compound & space group & theory & remark & result & measured \\
\hline
TiRh2Al3 & P4/mmm & vdW-DF-cx & - & formation energy per atom -0.84 eV/atom & - \\
Ti5Nb & P6/mmm & PBEsol & - & DOS within ~0.4 eV of E_F 1.284 states/eV per atom; G_VRH 42.36 GPa; modulus of elasticity (Hill average) 114.6 GPa; elastic stiffness coefficient c11 187.9 GPa; elastic stiffness coefficient c12 124.8 GPa; elastic stiffness coefficient c13 69.47 GPa & - \\
GaAl2BN4 & I-42m & PET-MAD-S 1.6 (machine-learned potential) & - & K_0 224 GPa & - \\
Pb4Cd2Se5S & C2/m & PBEsol & doubtful: it relaxed to a cell whose proportions differ from the given one's by over 8% & formation energy per atom -0.51 eV/atom & - \\
Al3AsSb2 & P-4m2 & r²SCANh & - & calculated smallest direct gap 1.589 eV & - \\
NbNi4 & I4/m & PBEsol & - & formation energy per atom -0.23 eV/atom & - \\
Sc2GaAlN4 & P2/m & PET-OMat-S (machine-learned potential) & - & formation energy per atom -1.25 eV/atom & - \\
ZrNbO4F & P2221 & TM & - & mean atomic volume 13.4 Å3/atom & - \\
Ba4BiAs3O10 & P1 & PBEsol & doubtful & unit-cell edge length a 6.001 Å & - \\
2H-SiC & - & SOGGA11-X & - & calculated E_g 5.06 eV & band gap = 3.2 eV (2H) \\
NbTiSi & P-62m & r2SCAN & - & mean atomic volume 15.8 Å3/atom & - \\
TaNb2Mo3 & Amm2 & PET-MAD-S 1.6 (machine-learned potential) & - & formation energy per atom -0.07 eV/atom & - \\